r²SCAN predicts that VMn4Al3 (P4/mmm) has a plasma frequency ω_p of 4.27 eV, a Fermi-surface rms average of v_F of 4.70 ×10⁵ m/s, a ρλ of 14.6 ×10⁻¹⁶ Ω m², a smallest principal plasma frequency of 2.76 eV, an ω_p,max of 4.86 eV and an electrical resistivity times electron mean free path (ρ·λ) for transport along the best axis of 11.7 ×10⁻¹⁶ Ω m².

r²SCAN predicts that Sr2RhAg2 (No. 12) has a plasma frequency ω_p of 3.01 eV, a Fermi-surface rms average of v_F of 4.76 ×10⁵ m/s, a ρλ of 27.7 ×10⁻¹⁶ Ω m², a smallest principal plasma frequency of 2.37 eV, an ω_p,max of 3.76 eV and an electrical resistivity times electron mean free path (ρ·λ) for transport along the best axis of 18.3 ×10⁻¹⁶ Ω m².

r²SCAN gives LaCo8P5 (Pmmn) a plasma frequency ω_p of 1.39 eV, a Fermi-surface rms average of v_F of 1.52 ×10⁵ m/s, a ρλ of 43.4 ×10⁻¹⁶ Ω m², a smallest principal plasma frequency of 0.38 eV, an ω_p,max of 2.05 eV and an electrical resistivity times electron mean free path (ρ·λ) for transport along the best axis of 21.1 ×10⁻¹⁶ Ω m².

r²SCAN predicts that Ca2Au4InGe3 (No. 115) has a plasma frequency ω_p of 5.26 eV, a Fermi-surface rms average of v_F of 7.86 ×10⁵ m/s, a ρλ of 14.2 ×10⁻¹⁶ Ω m², a smallest principal plasma frequency of 5.05 eV, an ω_p,max of 5.37 eV and an electrical resistivity times electron mean free path (ρ·λ) for transport along the best axis of 13.3 ×10⁻¹⁶ Ω m².

r²SCAN gives ScMg4Pd5 (No. 123) a plasma frequency ω_p of 5.69 eV, a Fermi-surface rms average of v_F of 6.82 ×10⁵ m/s, a ρλ of 11.6 ×10⁻¹⁶ Ω m², a smallest principal plasma frequency of 4.96 eV, an ω_p,max of 6.03 eV and an electrical resistivity times electron mean free path (ρ·λ) for transport along the best axis of 11.2 ×10⁻¹⁶ Ω m².

r²SCAN+U predicts that NiGa2CrO6 (No. 15) has a plasma frequency ω_p of 0.23 eV, a Fermi-surface rms average of v_F of 1.03 ×10⁵ m/s, a smallest principal plasma frequency of 0.14 eV, an ω_p,max of 0.34 eV, an electrical resistivity times electron mean free path (ρ·λ) for transport along the best axis of 549 ×10⁻¹⁶ Ω m² and a spin polarisation of the current of 100 %.

r²SCAN gives ScZr2P3 (No. 62) a plasma frequency ω_p of 4.85 eV, a Fermi-surface rms average of v_F of 6.69 ×10⁵ m/s, a ρλ of 14.8 ×10⁻¹⁶ Ω m², a smallest principal plasma frequency of 4.31 eV, an ω_p,max of 5.46 eV and an electrical resistivity times electron mean free path (ρ·λ) for transport along the best axis of 11.8 ×10⁻¹⁶ Ω m².

r²SCAN predicts that Ba2RhAu3Sn4 (No. 115) has a plasma frequency ω_p of 4.38 eV, a Fermi-surface rms average of v_F of 5.89 ×10⁵ m/s, a ρλ of 16.7 ×10⁻¹⁶ Ω m², a smallest principal plasma frequency of 2.77 eV, an ω_p,max of 5.00 eV and an electrical resistivity times electron mean free path (ρ·λ) for transport along the best axis of 12.6 ×10⁻¹⁶ Ω m².

r²SCAN gives CaCoPtGe2 (No. 119) a plasma frequency ω_p of 3.35 eV, a Fermi-surface rms average of v_F of 4.76 ×10⁵ m/s, a ρλ of 22.0 ×10⁻¹⁶ Ω m², a smallest principal plasma frequency of 3.24 eV, an ω_p,max of 3.56 eV and an electrical resistivity times electron mean free path (ρ·λ) for transport along the best axis of 21.1 ×10⁻¹⁶ Ω m².

r²SCAN gives Ni3Pt2Ga2 (No. 12) a plasma frequency ω_p of 4.48 eV, a Fermi-surface rms average of v_F of 4.02 ×10⁵ m/s, a ρλ of 11.6 ×10⁻¹⁶ Ω m², a smallest principal plasma frequency of 3.77 eV, an ω_p,max of 4.96 eV and an electrical resistivity times electron mean free path (ρ·λ) for transport along the best axis of 10.1 ×10⁻¹⁶ Ω m².

r²SCAN gives Sc6Ti7Ni16 (No. 225) a plasma frequency ω_p of 1.68 eV, a Fermi-surface rms average of v_F of 1.99 ×10⁵ m/s and a ρλ of 40.2 ×10⁻¹⁶ Ω m².

r²SCAN gives La2Pt3GaAl4 (No. 115) a plasma frequency ω_p of 4.24 eV, a Fermi-surface rms average of v_F of 4.75 ×10⁵ m/s, a ρλ of 14.2 ×10⁻¹⁶ Ω m², a smallest principal plasma frequency of 2.52 eV, an ω_p,max of 4.87 eV and an electrical resistivity times electron mean free path (ρ·λ) for transport along the best axis of 10.9 ×10⁻¹⁶ Ω m².

r²SCAN predicts that ScIn (No. 63) has a plasma frequency ω_p of 3.24 eV, a Fermi-surface rms average of v_F of 3.79 ×10⁵ m/s, a ρλ of 20.4 ×10⁻¹⁶ Ω m², a smallest principal plasma frequency of 1.73 eV, an ω_p,max of 3.87 eV and an electrical resistivity times electron mean free path (ρ·λ) for transport along the best axis of 15.3 ×10⁻¹⁶ Ω m².

r²SCAN predicts that Ru3Pt (No. 187) has a plasma frequency ω_p of 6.93 eV, a Fermi-surface rms average of v_F of 5.82 ×10⁵ m/s, a ρλ of 6.33 ×10⁻¹⁶ Ω m², a smallest principal plasma frequency of 5.27 eV, an ω_p,max of 7.63 eV and an electrical resistivity times electron mean free path (ρ·λ) for transport along the best axis of 5.18 ×10⁻¹⁶ Ω m².

r²SCAN gives Sr2Ir4ZnSn3 (P-4m2) a plasma frequency ω_p of 3.51 eV, a Fermi-surface rms average of v_F of 5.23 ×10⁵ m/s, a ρλ of 21.2 ×10⁻¹⁶ Ω m², a smallest principal plasma frequency of 2.95 eV, an ω_p,max of 3.76 eV and an electrical resistivity times electron mean free path (ρ·λ) for transport along the best axis of 18.4 ×10⁻¹⁶ Ω m².

r²SCAN gives Ti3Mo3Ga2 (No. 155) a plasma frequency ω_p of 2.62 eV, a Fermi-surface rms average of v_F of 2.11 ×10⁵ m/s, a ρλ of 16.6 ×10⁻¹⁶ Ω m², a smallest principal plasma frequency of 2.56 eV, an ω_p,max of 2.74 eV and an electrical resistivity times electron mean free path (ρ·λ) for transport along the best axis of 14.0 ×10⁻¹⁶ Ω m².